Simulation summary

[r2SCAN shifted to the HSE06 gap] CmPN2 (C2/c, monoclinic): real part of the refractive index at 589 nm with the electric field 56° off the a axis = 2.45, refractive index for 589 nm light polarised parallel to the b-axis = 2.70, principal refractive index at 589 nm (axis inclined 29° to c) = 2.99
[r2SCAN+U shifted to the HSE06 gap] V3O5F (P-1, triclinic): real part of the refractive index at 589 nm with the electric field 16° off the a axis = 2.18, real part of the refractive index at 589 nm with the electric field 26° off the b axis = 2.51, principal refractive index at 589 nm (axis inclined 39° to c) = 2.80
[r2SCAN shifted to the HSE06 gap with spin–orbit coupling] Li2PoBr6 (P-31m): ordinary refractive index at 589 nm = 2.82, refractive index at 589 nm for light polarized along c = 2.70
[r2SCAN+rVV10 shifted to the HSE06 gap] RbTlMgCl4 (P2_1/m, monoclinic): refractive index for 589 nm light polarised parallel to the b-axis = 1.75, index of refraction for 589 nm light polarized perpendicular to the bc-plane = 1.79, refractive index at 589 nm for light polarized along c = 1.80
[r2SCAN+U shifted to the HSE06 gap] Mn3SnO8 (P2, monoclinic): real part of the refractive index at 589 nm with the electric field 32° off the a axis = 2.78, real part of the refractive index at 589 nm with the electric field 41° off the b axis = 2.87, real part of the refractive index at 589 nm with the electric field 50° off the b axis = 2.88
[r2SCAN shifted to the HSE06 gap with spin–orbit coupling] ThOTe (P4/nmm, tetragonal): ordinary refractive index at 589 nm = 3.31, refractive index at 589 nm for light polarized along c = 2.84
[r2SCAN+U shifted to the HSE06 gap] KCoTiO4 (I-4, tetragonal): ordinary refractive index at 589 nm = 1.91, refractive index at 589 nm for light polarized along c = 1.86
[r2SCAN shifted to the HSE06 gap] Cs2CdSnO4 (I-4, tetragonal): ordinary refractive index at 589 nm = 1.90, refractive index at 589 nm for light polarized along c = 1.85